Computed values

We ran r2SCAN meta-GGA on Bi2MnAlO6 (space group R3) (remark: doubtful: it includes the strain energy of another functional's geometry) and found that its energy of mixing from BiAlO3 and BiMnO3 in the R3c structure is 51.64 meV/atom. When a Pb-for-In substitution in ordered InGa₀.₅Al₀.₅O₃ (space group P6̄m2) (1 in 6) is calculated with HSE03, the calculated widest gap near the Fermi level is 1.257 eV, the calculated gap between filled and empty levels is 0.294 eV, the net spin moment of the cell is 1 μB and the largest spin moment on one atom is 0.175 μB. When ordered GaAs₀.₈Sb₀.₂ (space group R3m) is calculated with GGA-PBEsol, the volume is 23.8 Å³/atom. We ran GGA-PBE on an Al4 Cu1 Rh1(100) slab (space group I422) (12.1 Å film) and found that its work function is 4.23 eV.